{"compound": "LaRu2AlC", "space_group": "Cmcm", "method": "r2SCAN meta-GGA", "B0 [GPa]": 145}
{"compound": "monoclinic tin(II) phenylphosphonate (C6H5O3PSn)", "space_group": "Cc", "method": "r2SCAN+rVV10", "C 2p orbital occupancy per atom": 2.9, "mean energy of the filled carbon 2p states measured from the valence band edge [eV]": -4.28, "P 3p orbital occupancy per atom": 1.3, "mean energy of the filled phosphorus 3p states measured from the valence band edge [eV]": -5.66, "O 2p orbital occupancy per atom": 5.0, "mean energy of the filled oxygen 2p states measured from the valence band edge [eV]": -3.41}
{"compound": "hexagonal AgSb3Zr5", "space_group": "P63/mcm", "method": "r2SCAN meta-GGA", "density of states at the Fermi level with spin-orbit coupling [per eV per atom]": 0.49}
{"compound": "monoclinic La6PSb2Te3", "space_group": "C2/m", "method": "r2SCAN+rVV10", "D(EF) [per eV per atom]": 0.41}